With r2SCAN, we obtain for Mg4 Nb1 Pt5 (P4/mmm) a C11 of 270 GPa, a C12 of 69.3 GPa, a C13 of 124 GPa, a C33 of 193 GPa, a C44 of 94.8 GPa and a C66 of 61.4 GPa. Calculations on Co1 In2 Mg1 (Imm2) with r2SCAN yield an avg. spin mag. moment per Co (own + induced) of 0.97 μ_B. With r2SCAN, we obtain for RbInO2 (R-3m) a hull distance of 0.0 meV atom⁻¹, a cohesive energy per atom of 3.94 eV atom⁻¹ and a theoretical density of 6.22 g cm⁻³. Calculations on Br6 In5 Rb1 (C2/m) with r2SCAN+rVV10 yield a calculated smallest direct gap of 1.77 eV. Calculations on C1 F2 Sc2 (R-3m) with HSE06 yield a calculated smallest direct gap of 2.33 eV and a calculated energy gap including spin-orbit interaction of 1.82 eV. With r2SCAN, we obtain for HfCoSi (P4/nmm) a Hf 5d contribution to N(EF) in states per eV per Hf atom of 0.95, a Co 3d contribution to N(EF) in states per eV per Co atom of 0.86 and a Si 3p contribution to N(EF) in states per eV per Si atom of 0.21. With r2SCAN+rVV10 shifted to the HSE06 gap, we obtain for Cl4 F2 Ge1 Rb2 (C2/m) a long-wavelength limit of the optical refractive index n∞ of 1.64, a high-frequency dielectric constant of 2.68, a real refractive index (589 nm) of 1.66, a long-wavelength refractive-index anisotropy of 0.077, a Δn at 589 nm of 0.086 and an Abbe value of 49. With r2SCAN, we obtain for elpasolite Cs2NaLaF6 (Fm-3m) a hull distance of 21 meV atom⁻¹, a cohesive energy per atom of 4.70 eV atom⁻¹ and a theoretical density of 4.55 g cm⁻³. Calculations on Ga2 Pd5 Pt1 (Pbam) with r2SCAN yield a ρλ product along the least favorable axis of 11.4 ×10⁻¹⁶ Ω m². Calculations on Nb1 Pt4 Rh1 (C2/m) with r2SCAN yield a formation energy of -0.49 eV atom⁻¹. With r2SCAN, we obtain for Pt2 Sc4 Zn3 (P-3m1) an ε″ (interband, 0.5 eV) of 73, an ε″ (interband, 0.75 eV) of 48, an ε″ (interband, 1 eV) of 41, an ε″ (interband, 1.25 eV) of 37, an ε″ (interband, 1.5 eV) of 27 and an ε″ (interband, 2 eV) of 13. Calculations on TiTaC2 (R-3m) with r2SCAN yield a real part of the dielectric constant at a wavelength of 633 nm of 3.3 and an Im(ε) at 633 nm of 7.1. With r2SCAN+rVV10, we obtain for B2 Ba3 S6 (C2/m) an energy offset between the first and second valence bands of 0.08 eV. Calculations on Se3 Sn1 Sr1 (Pnma) with r2SCAN+rVV10 yield a formation energy of -1.22 eV atom⁻¹. Calculations on C15H11Br2CuN2O (P-1) with r2SCAN+rVV10 yield a me* of 3.80 m0. With r2SCAN, we obtain for Cu6 Pd5 Zn1 (Immm) a Pd 4d PDOS per atom integrated over occupied states of 9.5, an EF-referenced center of mass of the occupied Pd 4d partial DOS of -2.74 eV, a Cu 3d PDOS per atom integrated over occupied states of 9.8, an EF-referenced center of mass of the occupied Cu 3d partial DOS of -2.34 eV, a Zn 3d PDOS per atom integrated over occupied states of 10 and an EF-referenced center of mass of the occupied Zn 3d partial DOS of -7.28 eV. Calculations on Cu2 La3 Zn9 (Immm) with r2SCAN yield an unscreened Drude ħω_p of 3.16 eV, a lowest of the three principal unscreened plasma energies of 2.80 eV, a lowest-energy plasmon of 12.64 eV, a plasmonic figure of merit −ε′/ε″ at 633 nm of 0.44, an opaque-surface solar absorptance α_sol of 33 % and a visible light transmission (VLT) through a 10 nm film of 23 %. With r2SCAN+SOC, we obtain for Bi1 F1 Mg1 O2 (P2_1/m) a valence-band spin-splitting energy of 0.00 meV, a valence-band spin-splitting coefficient α of 0.00 eV Å, a spin-splitting energy ΔE (CB) of 0.00 meV and a CB spin-splitting coefficient α of 0.00 eV Å. With r2SCAN, we obtain for Y8Mg2In (C2/m) a principal component of the electric field gradient at the magnesium site of 0.37 ×10²¹ V/m², a η of the EFG at Mg of 0.40, a magnitude of CQ(Mg) of 1.76 MHz, a highest Mg NQR frequency of 0.512 MHz, a principal component of the electric field gradient at the indium site of -3.85 ×10²¹ V/m² and a η of the EFG at In of 0.33. Calculations on Ca2 Cr2 O7 (P-1) with r2SCAN+U yield an effective hole mass along a direction tilted 10° from the c axis of 2.8 m0, a hole effective mass mh* at 11° to the [110] axis of 4.5 m0 and a hole effective mass mh* at 22° to the [1−10] axis of 11 m0. Calculations on Cr1 H8 Li6 (Fm-3m) with r2SCAN yield a mean atomic volume of 8.8 Å³/atom. Calculations on silver oxide (Ibam) with r2SCAN yield a me* of 0.84 m0. In experiments on Ag2O (Pn-3m), the electron mass is 0.7 m_e. With r2SCAN, we obtain for Dy2Sn2O7 (Fd-3m) an average Dy Bader charge of 2.24 e, an average Sn Bader charge of 2.58 e and an average O Bader charge of -1.38 e. With r2SCAN, we obtain for the 99Ru Mössbauer spectrum of Ta3Nb4Ru (P4/mmm) a Ru isomer shift relative to Ru metal of -0.02 mm/s, a Mössbauer quadrupole coupling of ruthenium of -0.54 mm/s, a principal component of the electric field gradient at the ruthenium site of -7.01 ×10²¹ V/m² and a η of the EFG at Ru of 0.00.